DFT results

We ran r²SCAN+rVV10 with HSE06 band edges on Fm-3m Ar(111) on R-3 YI3(0001) and found that its Ev(film) - Ev(substrate) is -4.24 eV and its Ec(film) - Ec(substrate) is 2.79 eV.